First-principles data

Q: What does r²SCAN+rVV10 give for a parallel bilayer of GaSe with its upper layer shifted 1/6 of the cell's long diagonal from AbbA AbbA stacking (under a vertical pressure of 8 GPa, sites lettered from the bottom, anions in capitals, AbbA BccB is at 1/3) (remark: not checked against measurements)?
A: The energy (enthalpy) referenced to the AbbA BccB stacking is 237.51 meV per unit cell, the perpendicular distance between facing atomic planes of neighbouring layers is 2.914 Å and the potential step ΔV (upper minus lower vacuum) is -14.4 mV.

Q: What does optB86b-vdW give for parallel bilayer GaS at the midpoint of the sliding path from AbbA BccB to AbbA CaaC (1 GPa out-of-plane compression, bottom-to-top site notation, anions capitalized) (remark: not checked against measurements)?
A: The energy (enthalpy) referenced to the AbbA BccB stacking is 21.22 meV per unit cell and the perpendicular distance between facing atomic planes of neighbouring layers is 3.077 Å.